Formula & Space group & System & Functional & Remark & Result \\
\hline
reaction MoH2Cp2(g) + 2/3 H2(g) → Mo(s) + 10/3 CH3CCH(g) & - & - & rev-vdW-DF2 & this method missed its lab check, putting depositions too far uphill & electronic energy change of the reaction, ΔE 4.32 eV; reaction free energy at 200 °C with each gas at 1 bar 2.51 eV; reaction free energy at 300 °C with each gas at 1 bar 2.12 eV; reaction free energy at 400 °C with each gas at 1 bar 1.74 eV \\
wurtzite aluminum nitride & P6₃mc, no. 186 & rhenium-for-aluminum substitution (ReAl), spin-polarized, total moment 1 μB at charge state +3 and 2 μB at charge state +2 & DD-r²SCAN & such values missed their lab check & photoluminescence linewidth at 0 K for recombination of a conduction-band electron with the defect in charge state +3 0.58 eV \\
bare W(110) slab & - & P atom (in C4H10O2P; bonded to 2 O and C, and to W of the surface) of reacted BuPO3H2 (split into C4H10O2P (on W) and OH (on W)), coverage 0.67 × 10¹⁴ cm⁻² & r²SCAN ΔSCF on r²SCAN+rVV10 geometries & its lab check passed, but had no case like this; other products may be lower & BE(P 2p3/2) relative to the Fermi edge with single-line experimental calibration 131.82 eV \\
α-quartz silica & P3₂21, no. 154 & sulfur-zirconium pair (SO–ZrSi), global-minimum configuration found for each charge state & HSE06 hybrid DFT & depends on the cell's size; not checked against measurements & formation energy change ΔE_form at the VBM for defect charge +2 and a -1.5% hydrostatic change in cell volume 42 meV; formation energy change ΔE_form at the VBM for defect charge +2 and a +1.5% hydrostatic change in cell volume -22 meV; change in defect formation energy at -2% biaxial strain in the (001) plane for charge state +2, with the Fermi level at the VBM 205 meV; change in defect formation energy at +2% biaxial strain in the (001) plane for charge state +2, with the Fermi level at the VBM -112 meV; ΔE_form (-1% strain, uniaxial stress ∥ [100], q = +2, EF at VBM, most stable orientation) -31 meV; ΔE_form (+1% strain, uniaxial stress ∥ [100], q = +2, EF at VBM, most stable orientation) -136 meV \\